Within PBE, CoAgCu3 (Imm2, no. 44) is found to have a maximum first-shell Ag–neighbour separation r_max of 2.736 Å.
Ag2Ni3Sn2 (C2/m) (+1.5% uniaxial strain along [010]) was studied in PBE, where its maximum first-shell Ag–neighbour separation r_max equals 2.876 Å and its mean lateral strain ε_lat equals -0.527 %.
Within PBEsol, AgCu2Sn (Amm2, no. 38) (+2% equibiaxial strain in (100)) is found to have a maximum first-shell Ag–neighbour separation r_max of 3.121 Å and an out-of-plane strain normal to (100) of -2.081 %.
Within PBEsol, MoAg (Cmmm, no. 65) (uniaxially strained by +1.2% along [100]) is found to have a maximum first-shell Ag–neighbour separation r_max of 3.451 Å and a mean lateral strain ε_lat of -0.583 %.
Within PBEsol, AgBiO2 (C2/m, no. 12) (uniaxially strained by -1.2% along [001]) is found to have a maximum first-shell Ag–neighbour separation r_max of 2.041 Å and a mean lateral strain ε_lat of 0.366 %.
Hf4AuAgAl6 (C2/m, no. 12) (-2% equibiaxial strain in (001)) was studied in PBEsol, where its maximum first-shell Ag–neighbour separation r_max equals 2.610 Å and its out-of-plane strain normal to (001) equals 1.302 %.
Within r²SCAN, CaAg (Cmcm, no. 63) is found to have a maximum first-shell Ag–neighbour separation r_max of 3.225 Å.
PdAg2ZnAl4 (Amm2, no. 38) (+0.8% equibiaxial strain in (010)) was studied in PBEsol, where its maximum first-shell Ag–neighbour separation r_max equals 2.995 Å and its out-of-plane strain normal to (010) equals -0.888 %.